Formula; Space group; Case; Theory; Remark; Result
ErVO₄; I4₁/a; (001) surface plane, slab thickness = 8.3 Å; DFT-PBEsol; -; maximum site-projected spin moment 2.885 Bohr magnetons
VMoC; Pca21; S substituting for C, 1 in 8; DFT-HSE06; doubtful: it includes the strain energy of another functional's geometry; ΔE_sub 1.47 eV